r2SCAN molecular dynamics predicts that the recoil ejection of HfF2 from the surface of rearranged form of bare monoclinic HfO2(001), then modified (O replaced by 2 F: 2.8 per nm²) (kick along the outward normal to the group HfF2 as a whole with ligands that it shared with its neighbours, which has 4 Hf-O and 2 F-Hf bonds to the surface and whose Hf lies 1.21 Å below the highest atom, 1.06 nm² cell at 0 K, one trajectory after a recoil of 21.6 eV, the departing fragment being the kicked atoms with any ligands that hung on them, less any that have broken away) has a retarding force on the leaving fragment at 113.37 fs of 3.60 eV/Å, a retarding force on the leaving fragment at 140.59 fs of 3.56 eV/Å, a retarding force on the leaving fragment at 169.65 fs of -0.02 eV/Å and a retarding force on the leaving fragment at 201.2 fs of -1.58 eV/Å.